Computed values

Within PBE, PdIn (Pm-3m) (+3% biaxial strain in the (001) plane) is found to have a density of electronic states g(E) within roughly 0.2 eV on either side of the Fermi level of 0.398 states/eV per atom, a strain energy E<sub>s</sub> of 8.567 meV per atom and an average in-plane stress (tensile positive) of 2.497 GPa.

CuPt-ordered GaP<sub>0.5</sub>As<sub>0.5</sub> (No. 160) (+0.75% (11-20) biaxial strain) was studied in PBEsol, where its a-axis length equals 3.941 Å, its cell length c equals 19.37 Å, its D<sub>calc</sub> equals 4.720 g/cm³, its mean distance to the closest neighbouring atom equals 2.388 Å, its minimum distance from As to its nearest neighbors equals 2.425 Å and its longest As–neighbour distance in the first coordination sphere equals 2.461 Å.

Hf1 N3 Ti2 (No. 164) (ε_[0001] = -1.5%, uniaxial) was studied in PET-OMat-S (machine-learned potential), where its strain energy E<sub>s</sub> equals 2.348 meV per atom and its uniaxial stress σ (positive in tension) equals -4.902 GPa.

In experiments on unstrained CdS (hawleyite, F-43m), the refractive index is 2.5 (at 589 nm). In experiments on unstrained CdS (zincblende, F-43m), the electronic permittivity is 5.27. Within RPBE+D3, zinc-blende CdS (-1.5% (111) biaxial strain) (remark: doubtful) is found to have an orientationally averaged electronic relative permittivity ε<sub>r</sub>,∞ of 5.935 and a long-wavelength refractive index n<sub>∞</sub> averaged over polarisation directions of 2.436.

Within r2SCAN, Hg1 Se1 Te2 Zn2 (No. 156) (+4.5% (10-10) biaxial strain, out-of-plane dimension fixed) is found to have a calculated band gap of 0.18 eV.

As1 Ga4 P1 Sb2 (No. 111) was studied in PBE (remark: doubtful), where its elastic tensor component C<sub>44</sub> equals 40.81 GPa, its Hill-averaged Poisson ratio equals 0.280, its empirical Vickers hardness estimate equals 4.181 GPa, its v<sub>L</sub> (polycrystal) equals 4.254 km s⁻¹, its transverse elastic wave velocity in the polycrystal equals 2.351 km s⁻¹ and its θ<sub>D</sub> from the mean sound velocity equals 263.1 K.

Li3LuV4O12 (P1) was studied in PBE+U, where its a-axis length equals 6.330 Å, its unit-cell parameter b equals 6.359 Å and its cell length c equals 6.402 Å.

Within TPSS, ordered Sn<sub>0.5</sub>Si<sub>0.5</sub>S<sub>2</sub> (No. 3) is found to have a calculated smallest direct gap of 1.741 eV.

Au1 Cu2 I3 (No. 156) (ε_[11-20] = +2.4%, uniaxial) was studied in GLLB-SC, where its conduction-band effective mass equals 0.14 mₑ.

ordered Zr<sub>0.5</sub>Ti<sub>0.5</sub>Si (No. 26) was studied in SevenNet-l3i5 (machine-learned potential), where its mean atomic volume equals 16.6 Å³/atom.

CdZnTe2 (P-4m2) was studied in AM05, where its conduction-band effective mass equals 0.07 mₑ.

A nanosheet of S2 W1 was studied in PBE, where its CBM depth below vacuum equals 3.88 eV.